1. CoSi₂ in Fm-3m, carbon atoms randomly occupying silicon lattice sites, 5.8 defects per 100 lattice sites, i.e. 9% of the Si sublattice: PBEsol (remark: many defects may have changed form on relaxing; not fully relaxed) g(EF), electronic density of states per atom at the Fermi level 0.29 states/(eV atom)
2. one Ti atom on free-standing single-layer trigonal-prismatic (1H) MoS₂ with one top-face S vacancy, at 6% biaxial tensile strain: r2SCAN+rVV10 (remark: this method missed its lab check) Eb at the lowest-energy site, relative to the free atom (positive = bound) 5.45 eV, saddle-point energy for permeation relative to the free atom -4.52 eV, energy at the most stable site relative to bulk Ti -0.57 eV, formation energy of the pass-through transition state, referenced to bulk Ti 0.36 eV, energy of the lowest-energy site referenced to the adatom on the pristine sheet -2.02 eV, energy at the top of the pass-through path measured from the adatom state on the pristine monolayer -1.08 eV
3. a-SiO₂ functionalized with OH at 4.1 groups/nm², C atom (in C6H16NSi; bonded to 3 H and Si; one of 2 alike) of the adsorbed product of the step O-H* + SiMe3(NEt2) → O-SiMe2(NEt2)* + CH4, surface coverage 0.69 nm⁻²: r2SCAN ΔSCF on r2SCAN+rVV10 geometries (remark: not checked against measurements; one small patch, and a learned potential made the glass; the surface is metastable, as it has a lower form; the product may have lower forms) core-level C 1s binding-energy shift (relative to C bonded to 3 H and Si in gaseous SiMe3(NEt2)) 0.24 eV, initial-state part of the C 1s shift (relative to C bonded to 3 H and Si in gaseous SiMe3(NEt2)) 0.78 eV, final-state (screening) part of the C 1s shift (relative to C bonded to 3 H and Si in gaseous SiMe3(NEt2)) -0.54 eV
4. N on O's site in amorphous Ga-Zn oxide (Ga:Zn = 1:1), at an O site originally bonded to Ga at 1.88 Å, Ga at 1.88 Å, Ga at 1.97 Å: HSE06 (relaxed in HSE06) (remark: a learned potential made the glass; not checked against measurements, and a related check on crystals missed; one site in one model) O-vacancy filling reaction energy vs. ½N₂ (q_empty = 0, q_filled = -1, EF at CBM, favorable below zero) -1.31 eV, O-vacancy filling reaction energy vs. ½N₂ (q_empty = +2, q_filled = -1, EF at CBM, favorable below zero) -2.36 eV